First-principles data

DFT-r2SCAN predicts that a neutral vacancy on the Cr sublattice (VCr) in Cr1 P1 Pd5 (space group P4/mmm) (cell size N$_{atoms}$ = 28) has a density of electronic states g(E) within roughly 0.4 eV on either side of the Fermi level of 0.595 states/eV per atom, a spin polarization around the Fermi energy of 48.61 %, a net spin magnetization integrated over the cell of 10.21 μ_B and a max. atomic spin moment m$_s$ of 3.519 μ_B.
DFT-PBEsol predicts that Al1 Ir1 Li1 Ta1 (space group F-43m) has a c$_{44}$ of 145.5 GPa, a ν (Hill average) of 0.265, a speed of sound (longitudinal, polycrystalline) of 5.286 km/s, a v$_t$ (polycrystal) of 2.989 km/s and a Debye temperature (elastic) of 408.4 K.
DFT-PBEsol predicts that the (010) surface of KAuCdS2 (space group P2/c) (10.7 Å film) has an electron affinity of 2.85 eV.
DFT-r2SCAN predicts that the (010) Mg3 S1 Se2 surface (space group Cc) (12.4 Å thick film) has a calculated smallest direct gap of 3.541 eV.